Calculated properties

[RPBE on r2SCAN+rVV10 geometries] one Cd atom on free-standing monolayer 1H-WS2 with two neighbouring S vacancies in the upper face (remark: the same calculation in r2SCAN+rVV10 missed its lab check): binding energy (at its deepest site, against the free atom, positive if bound) = -0.73 eV, energy relative to the free atom (at the transition state for passing through) = 6.70 eV, energy relative to an adatom on the pristine sheet (at its deepest site) = 0.58 eV, energy relative to an adatom on the pristine sheet (at the transition state for passing through) = 6.55 eV
[r2SCAN+rVV10] single Al adatom on a free-standing pristine 1T-ZrS₂ monolayer (remark: this method missed its lab check): binding energy (at its deepest site, against the free atom, positive if bound) = 2.58 eV, energy relative to bulk Al (at its deepest site) = 1.16 eV
[r2SCAN meta-GGA] molybdenum (Mo) (Im-3m, no. 229), Ta_Mo + O_i defect complex, 108-site supercell (remark: not checked against measurements): binding energy (of the most stable configuration found, positive if they attract) = 0.290 eV
[r2SCAN meta-GGA] elemental ruthenium (Ru) (P6₃/mmc, no. 194), Mo_Ru + H_i defect complex, 96-site supercell, 3.57 Å apart, sharing 2 host neighbours, H beside 6 Ru (remark: not checked against measurements): binding energy (positive if they attract) = 0.018 eV
[r2SCAN+rVV10] single Nb atom on freestanding 1T-HfS₂ monolayer with two S vacancies at nearest sites on opposite faces (remark: this method missed its lab check): binding energy (at its deepest site, against the free atom, positive if bound) = 5.28 eV, energy relative to the free atom (at the transition state for passing through) = -3.16 eV, energy relative to bulk Nb (at its deepest site) = 1.48 eV, energy relative to bulk Nb (at the transition state for passing through) = 3.60 eV, energy relative to an adatom on the pristine sheet (at its deepest site) = -0.84 eV, energy relative to an adatom on the pristine sheet (at the transition state for passing through) = 1.28 eV
[r2SCAN+rVV10] one H atom on free-standing monolayer 1H-MoS₂ with a double S vacancy spanning both faces at minimum separation (remark: barely checked against measurements): binding energy (at its deepest site, against the free atom, positive if bound) = 2.79 eV, energy relative to ½ H2 (at its deepest site) = -0.46 eV, energy relative to an adatom on the pristine sheet (at its deepest site) = -2.03 eV
[RPBE-D3(0) on r2SCAN+rVV10 geometries] one Br atom on free-standing monolayer 1H-WSe₂ with a double Se vacancy spanning both faces at minimum separation (remark: barely checked against measurements): binding energy (at its deepest site, against the free atom, positive if bound) = 2.18 eV, energy relative to ½ Br2 (at its deepest site) = -1.06 eV, energy relative to an adatom on the pristine sheet (at its deepest site) = -1.29 eV
[RPBE on rescaled r2SCAN geometries] nickel monoaluminide (NiAl) (Pm-3m, no. 221), defect complex of Mn_Al with off-centre C_Ni, CsCl type structure, 108-site supercell (remark: not checked against measurements; the lone C has another site of nearly the same energy; may include binding to the vacancy beside C): binding energy (of the most stable configuration found, positive if they attract) = 0.682 eV
[HSE06+rVV10 on r2SCAN+rVV10 geometries] isolated Zn atom on defective free-standing ML 1H-MoTe₂ (one V_Te, upper Te sublayer) (remark: the same calculation in r2SCAN+rVV10 missed its lab check): binding energy (at its deepest site, against the free atom, positive if bound) = 2.16 eV, energy relative to the free atom (at the transition state for passing through) = 1.02 eV, energy relative to an adatom on the pristine sheet (at its deepest site) = -1.91 eV, energy relative to an adatom on the pristine sheet (at the transition state for passing through) = 1.28 eV
[PBEsol on rescaled r2SCAN geometries] copper (Cu) (Fm-3m, no. 225), Ir_Cu + O_i defect complex, 108-site supercell, 3.16 Å apart, sharing 3 host neighbours, O beside 6 Cu (remark: not checked against measurements): binding energy (positive if they attract) = -0.112 eV
[rev-vdW-DF2 on r2SCAN+rVV10 geometries] one Sr atom on free-standing monolayer 1H-MoS2 with Re in place of one Mo (remark: the same calculation in r2SCAN+rVV10 missed its lab check): binding energy (at its deepest site, against the free atom, positive if bound) = 1.59 eV, energy relative to the free atom (at the transition state for passing through) = 5.85 eV, energy relative to an adatom on the pristine sheet (at its deepest site) = -0.29 eV, energy relative to an adatom on the pristine sheet (at the transition state for passing through) = 7.15 eV
[RPBE-D3(0) on r2SCAN+rVV10 geometries] one F atom on free-standing graphene with a divacancy whose 4 rim atoms are replaced by O (remark: barely checked against measurements): binding energy (at its deepest site, against the free atom, positive if bound) = 2.97 eV, energy relative to ½ F2 (at its deepest site) = -2.00 eV, energy relative to an adatom on the pristine sheet (at its deepest site) = -1.44 eV
[RPBE on r2SCAN+rVV10 geometries] single Cd atom on free-standing monolayer 1H-MoSe₂ with one Se of the top layer substituted by O (remark: the same calculation in r2SCAN+rVV10 missed its lab check): binding energy (at its deepest site, against the free atom, positive if bound) = -0.21 eV, energy relative to the free atom (at the transition state for passing through) = 5.78 eV, energy relative to an adatom on the pristine sheet (at its deepest site) = 0.05 eV, energy relative to an adatom on the pristine sheet (at the transition state for passing through) = 5.63 eV
[HSE06+rVV10 on r2SCAN+rVV10 geometries] one Na atom on free-standing monolayer 1H-MoS2 with two S vacancies, one in each face and as close as they can be, at 4% biaxial tension (remark: the same calculation in r2SCAN+rVV10 missed its lab check): binding energy (at its deepest site, against the free atom, positive if bound) = 2.91 eV, energy relative to an adatom on the pristine sheet (at its deepest site) = -0.73 eV
[rev-vdW-DF2 on r2SCAN+rVV10 geometries] one fluorine atom on free-standing monolayer hexagonal BN with a 21.8° tilt boundary made of pentagons and heptagons, with B–B bonds, the relaxed defect's two sides differ, and one is called the upper (remark: barely checked against measurements): binding energy (at its deepest site, against the free atom, positive if bound) = 3.51 eV, energy relative to ½ F2 (at its deepest site) = -2.33 eV, energy relative to an adatom on the pristine sheet (at its deepest site) = -1.42 eV
[r2SCAN+rVV10] Pb single atom on freestanding 1H-MoS₂ (monolayer) with a 21.8° tilt grain boundary of 5-7 dislocation cores and Mo-Mo bonds (remark: this method missed its lab check): binding energy (at its deepest site, against the free atom, positive if bound) = 3.49 eV, energy relative to the free atom (at the transition state for passing through) = 1.02 eV, energy relative to bulk Pb (at its deepest site) = -0.39 eV, energy relative to bulk Pb (at the transition state for passing through) = 4.12 eV, energy relative to an adatom on the pristine sheet (at its deepest site) = -2.38 eV, energy relative to an adatom on the pristine sheet (at the transition state for passing through) = 2.13 eV